First-principles data

Al2 Cd1 Te4 [I422] by PBEsol → frequency of the lowest Γ-point optical mode (negative values denote imaginary frequencies) -53.33 1/cm
Ca4Cu3AuGa2 [Cm], -1% biaxial strain in the (001) plane by PET-MAD-S 1.6 (machine-learned potential) → frequency of the lowest Γ-point optical mode (negative values denote imaginary frequencies) 61.48 1/cm